Computed values

atomic H adsorbed on fluorinated monoclinic HfO2(-111), with 18.3 F per nm², adsorbate loading of 0.76 per nm²
functional: RPBE-D3//r2SCAN+rVV10
remark: not checked against measurements; the surface is metastable, as it has a lower form; a bond of the surface opens
Ead (negative values indicate attraction to the surface): -0.70 eV
Ead referenced to 0.5 H2: 1.59 eV

SF6(ads) on freestanding ML-MoS2, molecularly adsorbed at 0.72 per nm²
functional: r2SCAN+rVV10
remark: not checked against measurements
Ead (negative values indicate attraction to the surface): -0.22 eV

MeCHO adsorbed on amorphous SiO2 with 4.1 Si-CH3 per nm², molecularly adsorbed at 0.69 per nm²
functional: ωB97M-V//r2SCAN+rVV10
remark: not checked against measurements; one small patch, and a learned potential made the glass; at best metastable, as a reacted form is lower in r2SCAN+rVV10
Ead (negative values indicate attraction to the surface): -0.51 eV

SiI3N(CH3)2 adsorbed on Si-terminated TiSi(210) (axes b < c < a)
functional: RPBE//rev-vdW-DF2
remark: the same calculation in rev-vdW-DF2 missed its lab check
adsorption energy, with more negative values meaning stronger binding: 0.09 eV
formation energy w.r.t. CH4(g), NH3(g), SiH4(g), HI(g) and H2(g): 0.30 eV

CH3F adsorbed on Mo(111)
functional: r2SCAN+rVV10//rev-vdW-DF2
remark: the same calculation in rev-vdW-DF2 missed its lab check
adsorption energy, with more negative values meaning stronger binding: -0.52 eV
E_form (ref. CH4(g), HF(g), H2(g)): 0.68 eV

V(NEtMe)4 adsorbed on hydroxylated α-Al2O3(0001), with 15.3 bridging OH per nm², molecularly adsorbed at 0.73 per nm²
functional: HSE06-D3//r2SCAN+rVV10
remark: not checked against measurements
Ead (negative values indicate attraction to the surface): -1.10 eV

TiCl4 adsorbed on a free monolayer of WSe2, coverage 0.66 per nm², intact
functional: RPA+rSE@PBEsol//r2SCAN+rVV10
remark: not checked against measurements
Ead (negative values indicate attraction to the surface): -0.47 eV

Cl2 adsorbed on Si(100)-(2×1) with one NH2 and one H per dimer, all NH2 on the same side of the row, molecularly adsorbed at 0.85 per nm²
functional: RPBE-D3//r2SCAN+rVV10
remark: not checked against measurements; at best metastable, as a reacted form is lower in r2SCAN+rVV10
Ead (negative values indicate attraction to the surface): -0.63 eV

adsorbed N2 on β-Si3N4(0001) terminated with 6.0 F plus 6.0 NH per nm², molecularly adsorbed at 0.67 per nm²
functional: HSE06-D3//r2SCAN+rVV10
remark: not checked against measurements
Ead (negative values indicate attraction to the surface): -0.16 eV

tmeda adsorbed on Ni/Si-terminated NiSi(111), tmeda: tetramethylethylenediamine
functional: RPBE//rev-vdW-DF2
remark: the same calculation in rev-vdW-DF2 missed its lab check
adsorption energy, with more negative values meaning stronger binding: 0.08 eV
E_form (ref. CH4(g), NH3(g), H2(g)): 7.24 eV

O2 adsorbed on Ru(0001) precovered with 0.6 cymene per nm², 1.59 nm² cell, cymene: p-cymene
functional: RPBE//rev-vdW-DF2
remark: the same calculation in rev-vdW-DF2 missed its lab check on clean surfaces; an adsorbed state may be short-lived
adsorption energy, with more negative values meaning stronger binding: -1.43 eV

Zr(NMe2)4 adsorbed on bare NiAl(110), coverage 1.08 per nm², intact
functional: vdW-DF2
remark: the same calculation in r2SCAN+rVV10 missed its lab check
Ead (negative values indicate attraction to the surface): -1.48 eV

RuCp2 adsorbed on hydroxylated bixbyite In2O3(111), with 3.4 bridging OH per nm², molecularly adsorbed at 0.56 per nm²
functional: RPBE-D3//r2SCAN+rVV10
remark: not checked against measurements
Ead (negative values indicate attraction to the surface): -0.75 eV

N2H4 adsorbed on bare Si0.5Ge0.5(100), with buckled dimers (p(2×2)), coverage 0.82 per nm², intact
functional: RPBE-D3//r2SCAN+rVV10
remark: the same calculation in r2SCAN+rVV10 missed its lab check; one random arrangement of the alloy
Ead (negative values indicate attraction to the surface): -1.44 eV

SiI3CH3 adsorbate on the silicon-terminated (112) face of tetragonal-phase MoSi2
functional: r2SCAN+rVV10//rev-vdW-DF2
remark: the same calculation in rev-vdW-DF2 missed its lab check
adsorption energy, with more negative values meaning stronger binding: -0.79 eV
formation energy w.r.t. CH4(g) + SiH4(g) + HI(g) + H2(g): -2.82 eV

InMe3 adsorbed on a free sheet of graphene, molecularly adsorbed at 0.77 per nm²
functional: rev-vdW-DF2//r2SCAN+rVV10
remark: not checked against measurements
Ead (negative values indicate attraction to the surface): -0.52 eV

SiH4 adsorbed on hydroxylated hexagonal La2O3(0001), with 10.0 OH per nm², coverage 0.83 per nm², intact
functional: RPBE-D3//r2SCAN+rVV10
remark: not checked against measurements; one of several forms of this termination; the surface is metastable, as it has a lower form
Ead (negative values indicate attraction to the surface): -0.23 eV

SiBr2I2 adsorbate on the Si termination of HfSi(210) (axis convention b < c < a)
functional: rev-vdW-DF2
remark: this method missed its lab check; an adsorbate has partly split; some starts fell apart, so it may be short-lived
adsorption energy, with more negative values meaning stronger binding: -3.22 eV
formation energy w.r.t. HBr(g) + SiH4(g) + HI(g) + H2(g): -6.04 eV

cyclo[CH2CH2CH2CH2CH2CH2CHCH] adsorbed on Cu(111)
functional: r2SCAN+rVV10//rev-vdW-DF2
remark: the same calculation in rev-vdW-DF2 missed its lab check
adsorption energy, with more negative values meaning stronger binding: -1.09 eV
formation energy (reference species: CH4(g), H2(g)): 6.64 eV

Si-precovered Ir(111) (7.8 Si per nm²) with adsorbed SiH4, periodic surface cell of 1.03 square nanometres
functional: rev-vdW-DF2
remark: this method missed its lab check on clean surfaces
adsorption energy, with more negative values meaning stronger binding: -0.22 eV

CH3CHO on the Ru/Si-terminated CsCl-type RuSi(110) surface
functional: RPBE//rev-vdW-DF2
remark: the same calculation in rev-vdW-DF2 missed its lab check
adsorption energy, with more negative values meaning stronger binding: 0.07 eV
E_form (ref. CH4(g), H2O(g), H2(g)): 2.77 eV

CH2CO on the Si-terminated IrSi(011) surface (axes b < a < c)
functional: optB88-vdW//rev-vdW-DF2
remark: the same calculation in rev-vdW-DF2 missed its lab check
adsorption energy, with more negative values meaning stronger binding: -1.93 eV
E_form (ref. CH4(g), H2O(g), H2(g)): 1.85 eV

Mo(CO)6 adsorbed on hydroxylated m-ZrO2(-111), 4.5 bridging OH nm⁻², molecularly adsorbed at 0.75 per nm²
functional: RPA@PBEsol//r2SCAN+rVV10
remark: not checked against measurements
Ead (negative values indicate attraction to the surface): -0.55 eV

atomic Br adsorbed on Si-terminated tetragonal WSi2(112)
functional: RPBE//rev-vdW-DF2
remark: the same calculation in rev-vdW-DF2 missed its lab check
adsorption energy, with more negative values meaning stronger binding: -2.93 eV
formation energy (reference species: HBr(g), H2(g)): -1.33 eV